Computed values

- ordered Cs₀.₂₅Rb₀.₇₅F (Pm3̄m, cubic): DFT-LDA formation energy from the elements -2.87 eV/atom